Formula	Space group	Case	Method	Remark	Result
CsHTe	No. 11	-	DFT-PBEsol	-	hole mass (harmonic mean over directions) 0.671 m_e
Be2CdS2Se	No. 36	-	DFT-PBEsol	-	hole mass (harmonic mean over directions) 0.420 m_e; shear modulus (Hill average) 38.25 GPa; Young's modulus (Hill average) 98.73 GPa; Poisson's ratio (Hill average) 0.290; longitudinal speed of sound in a polycrystal 5.525 km/s
BaCa2S3	No. 71	-	DFT-PBEsol	-	hole mass (harmonic mean over directions) 0.507 m_e; shear modulus (Hill average) 32.60 GPa; Young's modulus (Hill average) 81.52 GPa; Poisson's ratio (Hill average) 0.250; longitudinal speed of sound in a polycrystal 5.373 km/s
magnesium cyanamide (MgCN2)	No. 166	P = 16 GPa	DFT (LDA)	-	hole mass (harmonic mean over directions) 1.142 m_e
Li6Cl2IBr3	P1	-	DFT (r2SCAN)	doubtful	hole mass (harmonic mean over directions) 1.482 m_e
AgMnAlTe3	No. 8	-	PBEsol+SOC	not the ground state; doubtful: the gap is so narrow that the bands may be inverted	hole mass (harmonic mean over directions) 0.192 m_e
Fr2CsH3	No. 139	-	DFT (r2SCAN)	-	hole mass (harmonic mean over directions) 0.663 m_e
Ba2ScAsO6	Fm-3m	-	DFT-PBEsol	doubtful	hole mass (harmonic mean over directions) 1.236 m_e